Simulation summary

Crystal & Symmetry & System & Functional & Remark & Result \\
\hline
an O vacancy near the interface of amorphous SiO2 on monolayer MoS2 & - & 4.5 Å into the amorphous SiO2 from interface 1, total charge 0, reaction: Si-Si + H2 → Si-H + H-Si & r2SCAN+rVV10 + harmonic transition-state theory & one path at one site in one model; may include a change elsewhere in the stack; only H's modes are counted; no tunnelling; not checked against measurements & KIE (k_H/k_D) of the forward reaction at 125 °C 1.7; KIE (k_H/k_D) of the forward reaction at 400 °C 1.9; kinetic isotope effect on the reverse rate constant, k_H/k_D, at 125 °C 2.9; kinetic isotope effect on the reverse rate constant, k_H/k_D, at 400 °C 2.0 \\
I-covered 4H-SiC(11-20) (bare starting surface, 7.5 I nm⁻²) & - & reaction 1/2 I2(g) → I(surface), 1.07 nm² cell & HSE06//r2SCAN+rVV10 & r2SCAN+rVV10 missed its lab check on metals & coverage-averaged reaction energy, 0 → this coverage -0.85 eV; mean differential reaction energy over the coverage step from 3.7 per nm² to this coverage -0.44 eV \\
interstitial O near the a-HfO2/a-InGaZnO4 interface & - & 0.8 Å into the amorphous HfO2 from interface 2, bonded to 1 Hf + 1 In + 1 O at charge 0, bonded to 3 Hf + 1 In at charge -2 & r2SCAN meta-GGA & one site in one model; not converged with the cell's size; the same calculation in HSE06 missed its lab check & effective correlation energy U_eff at charge state -1 -0.06 eV \\
indium gallium oxide (amorphous, 1 In per 2 Ga) & - & O atom (bonded to 1 In and 2 Ga; 2.84 Å from the defect) at interstitial H (charge +1; as a hydroxyl; nearest metals Ga at 2.3 Å, In at 2.4 Å, In at 2.6 Å, Ga at 2.7 Å and In at 2.9 Å) & r2SCAN meta-GGA & such values missed their lab check; a learned potential made the glass & C_Q(¹⁷O) 5.63 MHz; asymmetry η_Q of the quadrupole coupling tensor 0.74 \\
polar orthorhombic (Pca21) ZrO2 with Mg on 3.12% of the cation sites, compensating vacancies on 1.56% of the O sites and uncompensated vacancies on 3.12% of the O sites & - & stress-free, one quasi-random Zr31MgO61 cell & r2SCAN meta-GGA & not checked against measurements & Hill-averaged bulk modulus 189 GPa; Hill shear modulus, G_H 92 GPa \\
the reaction CH3CH2OH* + O* → CH3CH2O* + OH* on Ru(0001) precovered with 9.8 O per nm² & - & 1.02 nm² cell & harmonic transition-state theory on RPBE//rev-vdW-DF2 & - & log10 of the reverse reaction rate per site in s⁻¹ at unit coverages and 300 °C 12.4 \\
rutile (titanium dioxide) & - & Ir at the Ti position (Ir_Ti), charge 0, spin 1/2, about C2h symmetry, nucleus: O with 2 Ti at 1.95 to 1.97 Å and 1 Ir at 1.98 Å, 1.98 Å from the atom with the most spin, mean of 2 alike & DD-PBE0 on HSE06 geometries & - & isotropic hyperfine parameter a for ¹⁷O -3.86 MHz; anisotropic part b of the ¹⁷O hyperfine interaction (A∥ = a_iso + 2b) -11.3 MHz; ¹⁷O NQCC -4.59 MHz; Voronoi spin population of the atom 0.068 electrons \\
gallium zinc oxide (amorphous, 1 Ga per 5 Zn) & - & O atom (bonded to 2 Ga and 2 Zn; 3.13 Å from the defect) at interstitial H (charge -1; as H on metal; nearest metals Zn at 1.6 Å, Ga at 2.6 Å, Zn at 2.7 Å, Zn at 3.0 Å and Ga at 3.0 Å) & r2SCAN meta-GGA & such values missed their lab check; a learned potential made the glass; usually not the lowest form at this charge; includes a lasting rearrangement of the glass & C_Q(¹⁷O) -2.00 MHz; asymmetry η_Q of the quadrupole coupling tensor 0.26 \\
vacant O site near the boundary between non-crystalline La2O3 and non-crystalline SiO2 & - & 3.3 Å into the amorphous SiO2 from interface 1, at a site bonded to 2 Si & HISS & one site in one model; not converged with the cell's size; the same calculation in HSE06 missed its lab check & E(0/-2) − E_V, with E_V of amorphous La2O3 4.41 eV \\
monoclinic zirconia & - & Nb–F defect pair (Nb_Zr–F_i), charge 0 & r2SCAN meta-GGA & such values missed their lab check & initial-state O 1s BE shift vs. pristine bulk (one atom, 3.5 Å from defect center) 0.34 eV; initial-state O 1s BE shift vs. pristine bulk (one atom, 3.6 Å from defect center) -0.16 eV; initial-state O 1s BE shift vs. pristine bulk (one atom, 3.9 Å from defect center) 0.41 eV; initial-state O 1s BE shift vs. pristine bulk (one atom, 4.4 Å from defect center) -0.35 eV \\
rutile germanium dioxide & - & N–Si defect pair (N_O–Si_Ge), charge 0, spin 1/2, about C2v symmetry, nucleus: Si with 5 O at 1.80 to 1.81 Å and 1 N at 1.89 Å, part of the defect, 1.89 Å from the atom with the most spin & r2SCAN on HSE06 geometries & the isotropic part lacks core polarization & isotropic part of the ²⁹Si hyperfine tensor 28.6 MHz; ²⁹Si anisotropic hyperfine parameter b (with A∥ = a + 2b) -0.17 MHz \\
HfSiO4 & I41/amd & Fe on Hf's site, charge -1, spin 5/2, about D2d symmetry, nucleus: O with 1 Si at 1.62 Å, 1 Fe at 2.07 Å and 1 Hf at 2.23 Å, 2.07 Å from the atom with the most spin, mean of 4 alike & r2SCAN on HSE06 geometries & in a test radical the isotropic part was over 25% off the all-electron value & isotropic hyperfine parameter a for ¹⁷O -16.0 MHz; anisotropic part b of the ¹⁷O hyperfine interaction (A∥ = a_iso + 2b) -2.33 MHz \\
tetragonal Nb4N3 & I4/mmm & vacancy-assisted Ir migration, on Nb's site, paired with a vacancy of Nb & PBEsol on r2SCAN geometries & the same calculation in r2SCAN missed its lab check & Q at fixed vacancy concentration 3.07 eV \\
hydroxylated monoclinic HfO2(-111), with 2.3 terminal OH and 2.3 bridging OH per nm² & - & band of the symmetric C-H stretch of CH3 bonded to Al (one mode per cell) at the reacting site after the step O-H* + AlMe3 → O-AlMe2* + CH4, 1.3 nm² cell & rev-vdW-DF2 & such values missed their lab check in r2SCAN+rVV10; the product may have lower forms & harmonic frequency 2916 1/cm \\
HCOOH(ad) → CHOH(ad) + O(ad) on Cp/Ir(211) (Cp precoverage 1.6 × 10¹⁴ cm⁻²) & - & 1.82 nm² cell & RPBE//rev-vdW-DF2 & not checked against measurements & reaction energy for separately adsorbed reactants and products -0.58 eV \\
interstitial boron at the Σ = 11 (113)[1-10] symmetrical tilt grain boundary in fluorite-type CoSi2 & - & one solute atom per 0.94 nm² & r2SCAN meta-GGA & not checked against measurements; it's nearly two separate defects in one place; on the faces it's nearly two separate defects; the fracture surfaces are metastable; may depend strongly on the coverage; the host has moments that may be an artifact; a host atom has crossed to the other face & free-surface segregation energy from its most stable form, which pushes one Co off its site into an interstice, in bulk CoSi2 (negative if bound) (solute left where the cleavage finds it) 0.35 eV \\
bixbyite indium oxide & - & F–vacancy defect pair (F_O–Va_In), on the In site with 6 O neighbours at a mean 2.19 Å, net spin 1 μB at charge -1 and 0 μB at charge -2 & DD-r2SCAN & one charge is never the lowest (negative U); the host also self-traps holes; such values missed their lab check & classical (Franck-Condon) emission energy for radiative hole capture at charge -2 1.08 eV; vertical hole photoionization energy of the defect in charge state -1 3.49 eV \\
cubic titanium carbide & Fm-3m & vacancy-assisted Fe migration, on Ti's site, paired with a vacancy of Ti, rich limits set by the pure elements or spontaneous vacancies, ignoring other compounds & RPBE on r2SCAN geometries & the same calculation in r2SCAN missed its lab check; an upper bound; a lower path may be missing; diffusion in real samples may be far faster & E_a for diffusion, equilibrium c_v, Ti-rich 9.10 eV; E_a for diffusion, equilibrium c_v, C-rich 8.60 eV \\
the gas-phase dissociative electron attachment e⁻ + Ti(NHtBu)(OMe)3 → Ti(NHtBu)(OMe)2 + OCH3⁻ & - & - & r2SCAN-D4//ωB97X-D3(BJ) & not checked against measurements & 0 K thermochemical threshold energy 2.72 eV \\
bilayer of GaSe-type GaInSe2 (Se-Ga-In-Se from the bottom) on GaSe-type GaInSe2 (Se-In-Ga-Se from the bottom) in AbbA BccB stacking & - & sites lettered from the bottom, anions in capitals & HSE06 on r2SCAN+rVV10 geometries & not checked against measurements & VBM energy at 0.14 of the way from Γ to K, with the vacuum level above the slab set to zero -6.216 eV; projected weight of the highest-energy valence band state on layer 1 from the bottom 50 %; projected weight of the highest-energy valence band state on layer 2 from the bottom 50 %; Γ-valley conduction band edge E_c relative to the vacuum level on the upper side -4.319 eV; fraction of the CBM probability density in layer 1 from the bottom 49 %; fraction of the CBM probability density in layer 2 from the bottom 51 % \\
solid Mg(C8H20N2)(hfac)2 (C8H20N2 has SMILES CCN(CC)CCN(C)C) & - & molecular crystal, space group P21/c, 4 formula units per primitive cell, an ordered model of a disordered crystal & rev-vdW-DF2 & this method missed its lab check on differences between like compounds; probably too high, as the crystal has no thermal expansion or disorder & entropy change from crystal to vapour at 298 K and a pressure of 1 bar 258 J/(mol K) \\
Si(100)-(2×1), with one H on each dimer atom & - & band of the antisymmetric C-H stretch of CH3 bonded to N (mixed with the antisymmetric C-H stretch of CH3 bonded to C; the higher in wavenumber of 2 such; 2 modes per cell) at the reacting site after the step Si-H* + Mo(NtBu)2(NMe2)2 → Si-Mo(NtBu)2(NMe2)* + HNMe2, 1.2 nm² cell & r2SCAN+rVV10 & not checked against measurements; the product may have lower forms & absolute IR intensity A per cell (E-field perpendicular to the surface) 2.6 km/mol \\
reaction Rh(acac)(cod)* → Rh(cod)* + acac* on Rh(211) precovered with 5.6 Al per nm² & - & 1.78 nm² cell, acac: acetylacetonate, cod: 1,5-cyclooctadiene & rev-vdW-DF2 & this method missed its lab check on clean surfaces' barriers; it may split as it lands; no saddle was found on the path & activation energy along the proposed path, from the adsorbed reactant 0.00 eV \\
bare Co(0001) substrate & - & ordered monolayer of the thiol C12H26S (R-SH → RS* + ½ H2, R = dodecyl), 4.76 molecules per nm², 1 per cell & r2SCAN+rVV10 on rev-vdW-DF2 geometries & this kind of calculation missed its lab check; such changes were mostly too negative & work function change upon coating -1.99 eV \\